First-principles data

Task: estimate the rev-vdW-DF2 result for the band of the bend of OH bonded to Si (mixed with the antisymmetric Si-O stretch of OH bonded to Si; 6 modes per cell) at the reacting site before the step O-H* + HfCl4 → O-HfCl3* + HCl on α-quartz SiO₂(0001) with a geminal silanol density of 9.7 nm⁻² (1.4 nm² surface cell) (remark: not checked against measurements).
Answer: out-of-plane IR intensity per cell 36 km/mol

Task: estimate the transition-state theory on RPBE//r2SCAN+rVV10 result for the etch step (*N)SiCl3 + HF(g) → *NH + SiCl3F(g) (HF breaking the last Si-N back bond; once the site has reacted with 2 HCl) on β-Si3N4(0001) with 6.0 Cl and 6.0 NH per nm² (1.50 nm² cell) (remark: r2SCAN+rVV10 missed its lab check on barriers; a higher saddle may lie on the way; includes the strain of a crowded layer).
Answer: log10 of the reaction rate per free site in s⁻¹ from the gas phase at 1 Torr and 25 °C -13.9, log10 of the reaction rate per free site in s⁻¹ from the gas phase at 1 Torr and 250 °C -7.0 and log10 of the reaction rate per free site in s⁻¹ from the gas phase at 1 Torr and 600 °C -3.2

Q: What does harmonic transition-state theory on rev-vdW-DF2 give for the reaction SiH₃SiH* → SiH₃* + SiH* on Mo/Si-terminated tetragonal MoSi₂(110) (remark: this method missed its lab check on barriers)?
A: The log10(k1/s⁻¹), forward step, T = 200 °C is 6.5, the log10(k1/s⁻¹), forward step, T = 300 °C is 7.6, the log10(k1/s⁻¹), forward step, T = 400 °C is 8.4 and the log10 kb (s⁻¹ per site, unit coverages) at 300 °C is 8.7.

Q: What does HSE06 on r2SCAN geometries give for a Ga atom (bonded to 4 O; 2.35 Å from the defect) at two interstitial H from a split H2 (charge 0; as one H on metal and a hydroxyl; the metals nearest to either H are Zn at 1.9 Å, In at 1.9 Å, Ga at 2.4 Å, In at 2.5 Å and Zn at 3.2 Å) in amorphous InGaZnO4 of low density (4.75 g/cm³) (remark: such values missed their lab check; a learned potential made the glass)?
A: The gallium-71 quadrupolar coupling C_Q is -19.4 MHz.

Task: estimate the ωB97M-V/SMD//B3LYP-D4 result for the first transition state in the aqueous cleavage of the Si-O bond of Si(OH)3-OB(OH)2 (a cluster model of borosilicate glass) by F⁻ with NH4⁺ (3 further explicit waters, etchant at 1 mol/L, its parts already together, associative path; at this point: Si-F forms).
Answer: Wiberg bond order (WBO) of the silicon–oxygen bond to the leaving group 0.69, IAO net charge q(Si) of the central atom 1.92 e, q_IAO(leaving O) -0.88 e and Wiberg bond index of the forming Si–F bond 0.20

Task: estimate the HSE06 ΔSCF on r2SCAN+rVV10 geometries result for a C atom (in C5HF6O2; bonded to 3 F and C; one of 2 alike) of reacted hexafluoroacetylacetone (enol) (split into C5HF6O2 (on Hf) and H (on O)) on hydroxylated monoclinic HfO₂(001) surface (7.6 bridging OH/nm²) (surface coverage 0.95 nm⁻²) (remark: its lab check passed, but had no case like this; other products may be lower).
Answer: C 1s binding energy (referenced to the vacuum level of the adsorbate-free surface, calibrated to one measured line) 297.62 eV

Q: What does collision-limit rate theory on ωB97M-V//ωB97X-D3(BJ) give for the gas-phase protolysis ScHCl2 + H2 → ScH2Cl + HCl (remark: this method missed its lab check on rates; no saddle was found, and the real rate may be far lower)?
A: The decadic logarithm of an upper limit on the reaction rate constant in cm³ per molecule per second at 100 °C in the high-pressure limit is -37.7, the decadic logarithm of an upper limit on the reaction rate constant in cm³ per molecule per second at 200 °C in the high-pressure limit is -31.4, the decadic logarithm of an upper limit on the reaction rate constant in cm³ per molecule per second at 300 °C in the high-pressure limit is -27.3 and the decadic logarithm of an upper limit on the reaction rate constant in cm³ per molecule per second at 400 °C in the high-pressure limit is -24.4.

Task: estimate the ωB97M-V//r2SCAN+rVV10 result for the etch step (*Ge)3GeF + Cl2(g) → (*Ge)2GeClF + *GeCl (Cl2 breaking the Ge-Ge back bond) on Ge(111) with a full layer of F, one on each top Ge atom (1.25 nm² supercell) (remark: not checked against measurements).
Answer: minimum ΔE_rxn over the sites sampled (separated reactants → product) -0.43 eV

Task: estimate the CCSD(T)//ωB97X-D3(BJ) result for the unimolecular gas-phase decomposition of Mo(C₆H₆)(CO) to Mo(C₆H₆) + CO (remark: not checked against measurements; some of this molecule's thresholds have a large triples correction).
Answer: BDE(0 K) 2.03 eV

Q: What does ωB97M-V/C-PCM//B3LYP-D4 give for the solution reaction H₂O + In(NH₂)₂(NH₃)(NHIn(NH₂)₂(NH₃)) → In(OH)(NH₂)₂(NH₃) + In(NH₂)₃(NH₃) (solvent: water) (undissociated species, c = 1 mol/L, pure H2O as implicit solvent only) (remark: checked against only a few measurements)?
A: The reaction free energy at 25 °C is -21.2 kJ mol⁻¹.

Q: What does DD-PBE0 on HSE06 geometries give for a Ta_Si center in 4H-SiC (4H polytype, charge 0, spin 1/2, on the quasi-cubic site of Si, about C1 symmetry, nucleus: C with 3 Si at 1.87 to 1.88 Å and 1 Ta at 2.12 Å, 2.12 Å from the atom with the most spin) (remark: not fully relaxed)?
A: The ¹³C isotropic hyperfine parameter a_iso is -14.4 MHz, the ¹³C anisotropic hyperfine parameter b (A∥ = a + 2b) is 1.24 MHz and the Voronoi atomic spin population ρ is 0.034 electrons.

Q: What does r²SCAN give for Sn at an Zr site in a-Cu₅₀Zr₅₀ (avg. over sites) (remark: this method missed its lab check; a learned potential made the glass; only 1 site gave a value; sites were chosen for an easy hop of the host's atom)?
A: The difference in vacancy-mediated diffusion activation energy from Zr self-diffusion, taken as barrier difference less vacancy binding energy is 0.12 eV.